| Compound | Symmetry | System | Method | Remark | Result |
|---|---|---|---|---|---|
| bare AlN(10-10) surface | - | C atom (bonded to O and 2 C) of intact adsorbed hexafluoroacetylacetone (enol), adsorption density 1.08 nm⁻² | r2SCAN on r2SCAN+rVV10 geometries | at best metastable, as a reacted form is lower | net Bader charge of the carbon atom in the ground state 0.59 e |
| zircon-type hafnium silicate | - | Ge replacing Hf, net spin moment: 0 μB for charge 0, 1 μB for charge -1 | r2SCAN | one charge is never the lowest (negative U); such values missed their lab check | E(q = 0, R_eq of q = -1) − E(q = 0, R_eq of q = 0) 1.35 eV; Huang–Rhys factor in charge state 0, starting from the geometry of charge state -1 33; effective phonon energy ħΩ in charge state 0, along the 0/-1 configuration coordinate 35 meV; E(q = -1, R_eq of q = 0) − E(q = -1, R_eq of q = -1) 1.61 eV; Huang–Rhys factor in charge state -1, starting from the geometry of charge state 0 40; effective phonon energy ħΩ in charge state -1, along the 0/-1 configuration coordinate 36 meV |
| a-Al2O3/a-InGa3Zn2O8 stack | - | added W atom (bonded to 5 O at 1.75 to 1.96 Å; 2.2 Å into the amorphous InGa3Zn2O8 from the interface) at W on Ga's site with added H (charge +4; 2.5 Å into the amorphous InGa3Zn2O8 from the interface) in a stack | PBEsol ΔSCF on HSE06 geometries | atoms' shifts narrowly missed their lab check; one small model of the interface; includes a wider rearrangement of the stack; an unsure alignment; a lower structure may be missing; a final state kept from drawing electrons into an empty level | W 4f7/2 core-level binding energy referenced to the a-InGa3Zn2O8 VBM (calibrated against one experimental line) 33.78 eV |
| atomic Co adsorbed on Al/Co-terminated CoAl(110) precovered with 2.2 I per nm² | - | A = 0.91 nm² | optB88-vdW//rev-vdW-DF2 | the same calculation in rev-vdW-DF2 missed its lab check on clean surfaces | formation energy against Co(s) 0.97 eV |
| interstitial F atom at the Σ5 (210)[001] symmetric tilt boundary of fluorite-structured NiSi2 | - | A = 1.30 nm² per solute | r2SCAN | not checked against measurements; it's nearly two separate defects in one place; the cut leaves faces that lie above the crystal's plain ones | Δ(2γ_int) per solute atom in the Rice-Wang model, solute at its most stable site on either fracture surface (negative = embrittling) -1.82 eV; change in work of separation per unit area (solute at its most stable site on either fracture surface) -0.22 J/m^2 |
| Al4Sb3As | P-43m | Si replacing Al, ordered phase of the alloy | HSE06 | this method missed its lab check | highest stable charge q 1 e; lowest stable charge state 0.00 e |
| α-cristobalite SiO2(101) with 4.9 single silanols per nm² | - | band of the rock of CH3 bonded to N (the 2nd highest in wavenumber of 3 such; 2 modes per cell) at the reacting site after the step O-Mo(NMe2)3* → O-MoH(NMe2)2* + MeN=CH2 (earlier: Mo(NMe2)4 binds at O-H and loses NMe2 as HNMe2), 1.6 nm² cell | r2SCAN+rVV10 | such values missed their lab check in r2SCAN+rVV10; the product may have lower forms | intensity-weighted band centre (harmonic) 1130 cm^-1; harmonic freq. (deuterated, H → D) 913 cm^-1 |
| β-ZrF4(100) + 1 ZrF4 unit | - | reaction Zr* + DME(g) → Zr(DME)* (DME = 1,2-dimethoxyethane) at the added Zr atom (originally bonded to 6 F), cell area 1.54 nm² | HSE06-D3(BJ)//r2SCAN+rVV10 | not checked against measurements | reaction energy of ligand uptake -2.12 eV |
| dimerized Si0.5Ge0.5(100)-(2×1) with all dimer atoms singly capped by hydrogen | - | etch step (*Ge)(*Si)(*SiH)GeH + HCl(g) → (*Ge)(*Si)GeHCl + *SiH2 (HCl breaking the Ge-Si dimer bond), initial Ge coordination: H 1.54, Si 2.40, Si 2.46, Ge 2.44 Å, 2.46 Å bond broken, cell area 1.22 nm² | RPBE//r2SCAN+rVV10 | not checked against measurements; one random arrangement of the alloy | energy change on adsorption of the intact reactant (negative if bound) 0.13 eV; energy change on forming the product from the separated reactants -0.24 eV |
| rocksalt magnesium oxide | - | C replacing O, net spin moment: 1 μB for charge -1, 0 μB for charge -2 | HISS | this method missed its lab check | double acceptor level (-/2-) above E_v 5.68 eV; double acceptor level (-/2-) below E_c 2.13 eV |
| amorphous-phase LaAlO3 | - | reaction Al-O + NH3 → Al-NH2 + H-O of one molecule with one Al-O bond, at a 1.79 Å Al–O bond taken as representative, attacked Al coordinated to 4 O, leaving O to 2 Al and 1 La at angles of 93° and 126° to the bond, IS with the molecule adjacent | r2SCAN+rVV10 | a learned potential made the glass; other bonds change too | partial charge of the attacked aluminum from Bader analysis 2.47 e; QTAIM charge of the leaving O atom -1.63 e; partial charge (Bader) on the molecule's N -1.46 e; Bader charge on the transferred H atom 0.53 e |
| aqueous oxidation of the Si-Si bond of SiH(OH)-SiH2 in the ring SiH(OH)(SiH2)3 (a cluster model of amorphous silicon) by HO2⁻ | - | 3 more waters included explicitly, 1 mol dm⁻³ etchant, oxidation proceeds stepwise | ωB97M-V/C-PCM//B3LYP-D4 | this method missed its lab check; the change with temperature is unreliable | log₁₀(k_TST/s⁻¹) per bond (80 °C, [etchant] = 1 M) 6.1 |
| (-111) facet of monoclinic HfO2 hydroxylated to 2.3 terminal and 2.3 bridging OH sites per nm² | - | band of the O-H stretch of hydrogen-bonded OH bonded to two Hf (2 modes per cell) at the reacting site before the step O-H* + ZrCl4 → O-ZrCl3* + HCl, simulation cell of 1.3 nm² | PBEsol | - | mean bond length ⟨r⟩ of the stretching bonds 1.029 angstrom |
| gaseous SeH(NMe2) | - | name: (dimethylamido)hydridoselenium | binary-encounter-Bethe (BEB) theory on G0W0 levels//ωB97X-D3(BJ) | not checked against measurements | electron-impact total ionization cross section (TICS) at 70 eV 13.3 Å²; electron-impact total ionization cross section (TICS) at 100 eV 12.7 Å²; electron-impact total ionization cross section (TICS) at 200 eV 9.79 Å²; electron-impact total ionization cross section (TICS) at 500 eV 5.62 Å²; electron-impact total ionization cross section (TICS) at 1000 eV 3.38 Å² |
| ordinary Hf–O bond near the interface between the HfO2 film and the Si(001) surface | - | 1.7 Å into the amorphous HfO2 from interface 1, the upper (001) face of Si against HfO2, total charge 0, reaction: Hf-O + NH3 → Hf-NH2 + H-O | r2SCAN + harmonic transition-state theory | one path at one site in one model; the bonds that change differ from those named; only H's modes are counted; no tunnelling; not checked against measurements | k_f,H/k_f,D at 125 °C 1.6; k_f,H/k_f,D at 400 °C 1.4; hydrogen/deuterium rate ratio of the back reaction at 125 °C 1.5; hydrogen/deuterium rate ratio of the back reaction at 400 °C 1.4 |
| diamond cubic silicon | - | complex formed by substitutional Ag and a H interstitial defect, most stable geometry for each charge state | HSE06 | the spin is unsure | CTL (0/-1) referenced to the valence band edge, cell volume changed hydrostatically by -1.5% 0.708 eV; defect level E(0/-1) − E_v in the most stable orientation, uniaxially stressed along [110] to -1% strain 0.627 eV; defect level E(0/-1) − E_v in the most stable orientation, uniaxially stressed along [110] to +1% strain 0.714 eV |
| V2N | P-31m | dissolved Fe, rich limits set by the pure elements or spontaneous vacancies, ignoring other compounds | RPBE on r2SCAN geometries | the same calculation in r2SCAN missed its lab check | equilibrium E_a for V-vacancy-assisted diffusion from the ground-state site, V-rich 4.56 eV; equilibrium activation energy for diffusion by the V vacancy mechanism, relative to its most stable site (N-rich limit) 3.29 eV |
| the reaction MoF6* → MoF5* + F* on Si-terminated tetragonal MoSi2(112) precovered with 6.5 CH3 per nm² | - | 1.24 nm² cell | rev-vdW-DF2 | the layer has a lower arrangement that the search missed; the saddle has no imaginary mode on a rigid slab; the surface itself rearranges; the layer rearranges into a higher form than its reference, and a lower one may exist; may include a further rebuilding of the surface; the saddle is mainly another motion than the bond's breaking | transition-state Mo–F bond length for the bond being broken 3.20 angstrom; net charge on the adsorbate at the saddle point (Bader partitioning) -1.73 e; ZPE difference between transition state and initial state 0.00 eV |
| monoclinic gallium oxide | - | complex formed by Ca replacing Ga and a Ga self-interstitial, charge 0, on the Ga site with 6 O at 1.94 to 2.07 Å, atom: Ga with 4 O at 1.94 to 2.04 Å and 1 Ga at 2.25 Å, part of the defect | HSE06 ΔSCF on r2SCAN geometries | such values missed their lab check, which had only other elements | Ga 2p XPS chemical shift vs. the mean of all gallium sites in the defect-free crystal -0.76 eV |
| extra Ir atom in organosilicate glass (SiCOH) with one methyl group to three Si | - | defect charge 0, ensemble average over cells | r2SCAN | the glass is a bond-switching model | Bader charge of Ir at the highest-energy point of the migration path 0.04 e; net spin moment at the migration saddle point 1 Bohr magnetons; shortest interatomic distance to Ir at the migration transition state 1.81 angstrom; network deformation energy of the glass in the activated state of the diffusion hop 5.08 eV |
| Pt/Mo(100) (single adatom) | - | - | transition-state theory on r2SCAN+rVV10 with PBEsol's prefactor | this method missed its lab check on barriers; the slab's magnetism may be an artefact | single-path hopping rate in the most favourable direction at 25 °C 0.00023 s⁻¹; single-path hopping rate in the most favourable direction at 100 °C 0.37 s⁻¹; single-path hopping rate in the most favourable direction at 250 °C 1700 s⁻¹; single-path hopping rate in the most favourable direction at 400 °C 180000 s⁻¹ |
| amorphous phase of In-Ga-Zn-O with 1:4:1 cation stoichiometry | - | Ga atom (bonded to 4 O; 3.32 Å from the defect) at an O vacancy (charge 0; the missing O was bonded to 1 In, 1 Ga and 1 Zn; nearest metals Ga at 1.5 Å, In at 1.6 Å, Zn at 2.2 Å, Ga at 3.3 Å and Ga at 3.6 Å) | HSE06 on r2SCAN geometries | such values missed their lab check; a learned potential made the glass | ⁷¹Ga QCC (C_Q) 20.2 MHz |
| a-In-Ga-O (cation ratio In:Ga = 3:1) | - | O atom (neighbours Ga at 1.85 Å (which has 4 O), In at 2.08 Å (6 O), In at 2.16 Å (6 O)), quenched sample no. 6, free of defects | r2SCAN ΔSCF | not checked against measurements; a learned potential made the glass | ΔBE(O 1s) relative to the O mean in the defect-free film 0.17 eV |
| reactant adduct of the vapor-phase abstraction step AlH(CH3)2 + O → AlH(CH2)(CH3) + OH | - | triplet state | ωB97X-D3(BJ) | - | ΔS(298 K, 1 bar) relative to separated reactants -100.8 J/(mol K); aluminum–oxygen interatomic distance for the additional bond joining the reactants 1.75 angstrom; MBO of the extra Al–O bond between the two reactants 1.08; total Hirshfeld charge of the reactant 1 fragment 0.30 e; net spin population on the first reactant fragment 1.04 |